Calculated properties

We ran r2SCAN+rVV10 on tetragonal ZnSnAs₂(110) on top of cubic Ar(100), coincidence cell 3 and found that its W_sep is 0.0887 J m⁻², its shortest interatomic distance across the interface is 3.55 Å and its interface dipole potential step ΔV is 0.145 eV.

We ran r2SCAN+rVV10 on cubic InAs(100) on top of monoclinic Ga₂O₃(100) and found that its W_sep is 0.606 J m⁻², its shortest interatomic distance across the interface is 2.28 Å and its interface dipole potential step ΔV is -0.112 eV.

When α-W(110) on top of orthorhombic Cu₃Sn(001) is calculated with r2SCAN+rVV10, the W_sep is 3.37 J m⁻², the shortest interatomic distance across the interface is 2.60 Å and the contact potential difference is 0.317 eV.

We ran r2SCAN+rVV10 on orthorhombic Ca₃VN₃(100) on top of orthorhombic ScAlN₂(010) [wurtzite (10-10)] and found that its W_sep is 1.71 J m⁻², its shortest interatomic distance across the interface is 2.25 Å and its interface dipole potential step ΔV is -0.488 eV.

When cubic CaF₂(111) on top of tetragonal La₂Pd₂O₅(100) is calculated with r2SCAN+rVV10, the W_sep is 0.695 J m⁻², the shortest interatomic distance across the interface is 2.25 Å and the interface dipole potential step ΔV is -0.151 eV.

We ran r2SCAN+rVV10 on hexagonal TiB₂(101̄1) on top of fcc Cu(110) and found that its W_sep is 3.12 J m⁻², its shortest interatomic distance across the interface is 2.07 Å and its contact potential difference is 0.126 eV.

We ran r2SCAN+rVV10 on Im-3m Mo(111) on I4/mmm Dy2O2Te(103) (remark: this method failed a lab check: work of separation) and found that its W_sep is 1.76 J m⁻².

When P4/mbm Nb3Si2(111) on I4/m Hf5Te4(110) is calculated with r2SCAN+rVV10, the W_sep is 2.28 J m⁻², the shortest interatomic distance across the interface is 2.65 Å and the contact potential difference is 0.545 eV.

When P4/mmm FePd(100) on Fm-3m Mg2Ge(110), fit 2 is calculated with r2SCAN+rVV10 (remark: this method failed a lab check: work of separation), the W_sep is 2.92 J m⁻².

When CsCl-type NdHg(110) on top of tetragonal MnAl(201) is calculated with r2SCAN+rVV10, the W_sep is 2.26 J m⁻², the shortest interatomic distance across the interface is 2.72 Å and the contact potential difference is -0.981 eV.

When α-W(110) on top of L12 VRh₃(110) is calculated with r2SCAN+rVV10, the W_sep is 5.18 J m⁻², the shortest interatomic distance across the interface is 2.45 Å and the contact potential difference is 0.804 eV.

When P-3m1 Li2CeP2(0001) on P63/mmc YSF(0001) is calculated with r2SCAN+rVV10, the W_sep is 0.987 J m⁻², the shortest interatomic distance across the interface is 1.77 Å and the interface dipole potential step ΔV is -2.06 eV.

When cubic NbN(100) on top of orthorhombic Mg₂SiO₄(100) is calculated with r2SCAN+rVV10 (remark: this method failed a lab check: work of separation), the W_sep is 1.37 J m⁻².

We ran r2SCAN+rVV10 on hexagonal WSe₂(0001) on top of orthorhombic TlAgTe(001) and found that its W_sep is 0.294 J m⁻², its shortest interatomic distance across the interface is 3.26 Å and its interface dipole potential step ΔV is 0.114 eV.

When R-3m Al4C3(0001) on Fm-3m ThO2(111) is calculated with r2SCAN+rVV10, the W_sep is 0.815 J m⁻², the shortest interatomic distance across the interface is 1.94 Å and the interface dipole potential step ΔV is 0.884 eV.

We ran r2SCAN+rVV10 on rhombohedral CuRhO₂(011̄2) on top of tetragonal Ba₃TiS₅(001) and found that its W_sep is 1.11 J m⁻², its shortest interatomic distance across the interface is 2.39 Å and its interface dipole potential step ΔV is -0.486 eV.

When cubic TiIr₃(100) on top of perovskite Ti₃AlN(100) is calculated with r2SCAN+rVV10, the W_sep is 5.18 J m⁻², the shortest interatomic distance across the interface is 2.45 Å and the contact potential difference is 0.980 eV.

When orthorhombic K₂Se₃(110) on top of cubic PoO₂(111) is calculated with r2SCAN+rVV10, the W_sep is 0.525 J m⁻², the shortest interatomic distance across the interface is 2.68 Å and the interface dipole potential step ΔV is -0.752 eV.

We ran r2SCAN+rVV10 on cubic GaN(110) on top of hexagonal MoTe₂(0001) and found that its W_sep is 0.495 J m⁻², its shortest interatomic distance across the interface is 3.03 Å and its interface dipole potential step ΔV is 0.658 eV.

When cubic SrS(100) on top of tetragonal AuI(001) is calculated with r2SCAN+rVV10, the W_sep is 0.272 J m⁻², the shortest interatomic distance across the interface is 3.84 Å and the interface dipole potential step ΔV is -0.110 eV.

When R-3c NdAlO3(10-14) on Pm-3m SrTiO3(110) is calculated with r2SCAN+rVV10, the W_sep is 3.27 J m⁻², the shortest interatomic distance across the interface is 1.90 Å and the interface dipole potential step ΔV is 0.366 eV.

When D88 Ti₅Si₃(101̄0) on top of monoclinic TaSb₂(001) is calculated with r2SCAN+rVV10, the W_sep is 3.52 J m⁻², the shortest interatomic distance across the interface is 2.54 Å and the contact potential difference is -0.0213 eV.

We ran r2SCAN+rVV10 on Pbca PdS2(001) on P63/mmc MoSe2(0001), fit 2 and found that its W_sep is 0.352 J m⁻², its shortest interatomic distance across the interface is 3.31 Å and its interface dipole potential step ΔV is -0.0135 eV.

We ran r2SCAN+rVV10 on Ir(111) on LaScO₃(100) (remark: this method failed a lab check: a work of adhesion's change between two substrates) and found that its W_sep is 1.65 J m⁻², its work of adhesion Wad (at most 2γ_metal) is 1.65 J m⁻² and its contact angle is 116 deg.